When LaScGa₂Al₂ [P3̄m1, #164] is calculated with r2SCAN meta-GGA, the imaginary part of the dielectric constant due to interband transitions at 3 eV is 15 and the imaginary part of the dielectric constant due to interband transitions at 5 eV is 9.6. We ran r2SCAN meta-GGA on YPt₂In₇ [I4/mmm, #139] and found that its imaginary part of the dielectric constant due to interband transitions at 0.5 eV is 115, its imaginary part of the dielectric constant due to interband transitions at 0.75 eV is 79, its imaginary part of the dielectric constant due to interband transitions at 1 eV is 39, its imaginary part of the dielectric constant due to interband transitions at 1.25 eV is 22, its imaginary part of the dielectric constant due to interband transitions at 1.5 eV is 18 and its imaginary part of the dielectric constant due to interband transitions at 2 eV is 20. When NbCrB₄ [Immm, #71] is calculated with r2SCAN meta-GGA, the imaginary part of the dielectric constant due to interband transitions at 3 eV is 13 and the imaginary part of the dielectric constant due to interband transitions at 5 eV is 9.6. We ran r2SCAN meta-GGA on La4Ni3Pd [Pmm2] and found that its imaginary part of the dielectric constant due to interband transitions at 0.5 eV is 39, its imaginary part of the dielectric constant due to interband transitions at 0.75 eV is 27, its imaginary part of the dielectric constant due to interband transitions at 1 eV is 23, its imaginary part of the dielectric constant due to interband transitions at 1.25 eV is 22, its imaginary part of the dielectric constant due to interband transitions at 1.5 eV is 24 and its imaginary part of the dielectric constant due to interband transitions at 2 eV is 20. When VMoPt₂ [P4/mmm, #123] is calculated with r2SCAN meta-GGA, the imaginary part of the dielectric constant due to interband transitions at 3 eV is 25 and the imaginary part of the dielectric constant due to interband transitions at 5 eV is 9.9. When K3Ag2PbCl9 [P-3m1] is calculated with r2SCAN+rVV10, the imaginary part of the dielectric constant due to interband transitions at 0.5 eV is 14, the imaginary part of the dielectric constant due to interband transitions at 0.75 eV is 8.3, the imaginary part of the dielectric constant due to interband transitions at 1 eV is 5.4, the imaginary part of the dielectric constant due to interband transitions at 1.25 eV is 3.1, the imaginary part of the dielectric constant due to interband transitions at 1.5 eV is 2.9 and the imaginary part of the dielectric constant due to interband transitions at 2 eV is 1.2. When Ni₂Al [Pnma, #62] is calculated with r2SCAN meta-GGA, the imaginary part of the dielectric constant due to interband transitions at 0.5 eV is 51, the imaginary part of the dielectric constant due to interband transitions at 0.75 eV is 52, the imaginary part of the dielectric constant due to interband transitions at 1 eV is 52, the imaginary part of the dielectric constant due to interband transitions at 1.25 eV is 37, the imaginary part of the dielectric constant due to interband transitions at 1.5 eV is 25 and the imaginary part of the dielectric constant due to interband transitions at 2 eV is 16. When UHO [F4̄3m, #216] is calculated with r2SCAN meta-GGA, the imaginary part of the dielectric constant due to interband transitions at 3 eV is 2.0 and the imaginary part of the dielectric constant due to interband transitions at 5 eV is 3.5. When Y₃Ga₃Ge₂ [Cmcm, #63] is calculated with r2SCAN meta-GGA, the imaginary part of the dielectric constant due to interband transitions at 3 eV is 17 and the imaginary part of the dielectric constant due to interband transitions at 5 eV is 9.5. When YPd₂Ge₂ [I4/mmm, #139] is calculated with r2SCAN meta-GGA, the imaginary part of the dielectric constant due to interband transitions at 3 eV is 9.2 and the imaginary part of the dielectric constant due to interband transitions at 5 eV is 7.9. When La₃Ir₄Ge₄ [Immm, #71] is calculated with r2SCAN meta-GGA, the imaginary part of the dielectric constant due to interband transitions at 0.5 eV is 51, the imaginary part of the dielectric constant due to interband transitions at 0.75 eV is 32, the imaginary part of the dielectric constant due to interband transitions at 1 eV is 33, the imaginary part of the dielectric constant due to interband transitions at 1.25 eV is 29, the imaginary part of the dielectric constant due to interband transitions at 1.5 eV is 19 and the imaginary part of the dielectric constant due to interband transitions at 2 eV is 17. We ran r2SCAN meta-GGA on DyPt₂Ge₂ [P4/nmm, #129] and found that its imaginary part of the dielectric constant due to interband transitions at 3 eV is 10 and its imaginary part of the dielectric constant due to interband transitions at 5 eV is 8.0.